Simulation summary

According to r2SCAN, Sc5InAlN7 (space group Cm) (-2.4% biaxial strain in the (001) plane) has a hole conductivity effective mass (directional harmonic mean) of 0.572 m_e and a direction-averaged in-plane stress σip (positive for tension) of -12.50 GPa.
According to r2SCAN, TiSiC2 (space group P6_3mc, No. 186) (-1% biaxial strain in the (0001) plane) has a hole conductivity effective mass (directional harmonic mean) of 0.587 m_e.
According to rev-vdW-DF2, BiCsF4 (space group R-3m, No. 166) has a hole conductivity effective mass (directional harmonic mean) of 2.033 m_e.
At the PBEsol+D3(BJ) level, InGaSSe (space group P-6m2) shows a hole conductivity effective mass (directional harmonic mean) of 0.192 m_e.
At the rev-vdW-DF2 level, CdBaAsF (space group P4/nmm, No. 129) (+2% uniaxial strain along [001]) shows a hole conductivity effective mass (directional harmonic mean) of 0.351 m_e, a ΔE vs. the undeformed cell of 1.208 meV atom⁻¹ and a uniaxial tensile stress (negative in compression) of 0.807 GPa.
At the LDA level, wurtzite BP (space group P63mc) (+1% biaxial strain in the (0001) plane) shows a hole conductivity effective mass (directional harmonic mean) of 0.372 m_e, a ΔE vs. the undeformed cell of 3.356 meV atom⁻¹ and a direction-averaged in-plane stress σip (positive for tension) of 4.663 GPa.
At the SCAN level, GaNaK2As2 (space group Ibam, No. 72) (-3% biaxial strain in the (001) plane) (remark: doubtful) shows a hole conductivity effective mass (directional harmonic mean) of 0.489 m_e.
At the LDA level, Sc2Ge2Te5 (space group P-3m1, No. 164) (+3% biaxial strain in the (0001) plane) shows a hole conductivity effective mass (directional harmonic mean) of 0.385 m_e.
At the PBE level, SiO2 (space group Ima2, No. 46) (+2.25% biaxial strain in the (100) plane, other dimensions held) (remark: doubtful) shows a hole conductivity effective mass (directional harmonic mean) of 3.985 m_e.
At the PBEsol level, a free-standing 2D crystal of Ti3HfSe6S2 (on the lattice of HfSn3Se6S2) (remark: doubtful: the gap is so narrow that the bands may be inverted) shows a hole conductivity effective mass (directional harmonic mean) of 0.116 m_e.
At the rev-vdW-DF2 level, Pt2SnS6 (space group P-31m, No. 162) shows a hole conductivity effective mass (directional harmonic mean) of 0.683 m_e, a G_Hill of 22.96 GPa, an E_Hill of 57.83 GPa, an elastic constant C11 of 160.8 GPa and an elastic constant C12 of 42.74 GPa.
According to GFN1-xTB (tight binding), ordered Ge0.125Si0.875C (space group P3m1, No. 156) has a hole conductivity effective mass (directional harmonic mean) of 0.991 m_e.